| Formula | Symmetry | Case | Functional | Result |
|---|---|---|---|---|
| Cu1 Hf1 Y1 | P4/nmm, tetragonal | - | r2SCAN | V/N 22.2 Å³/atom |
| F6 Fr1 Os1 | R-3m, rhombohedral | (10-10) plane strained biaxially by +1% | HSE06 | maximum local spin moment 1.728 Bohr magnetons; strain energy per atom 0.234 meV atom⁻¹; avg. in-plane stress (+ = tension) 0.194 GPa |
| Fe1 Ga12 Ru3 | Amm2, orthorhombic | (001) plane strained biaxially by +1.2% | PET-MAD-S 1.6 (machine-learned potential) | strain energy per atom 3.080 meV atom⁻¹; avg. in-plane stress (+ = tension) 2.376 GPa |
| Ba2 F6 Pb1 | Immm, orthorhombic | (010) plane strained biaxially by +1.6% | r2SCAN+SOC | strain energy per atom 2.999 meV atom⁻¹; avg. in-plane stress (+ = tension) 1.579 GPa |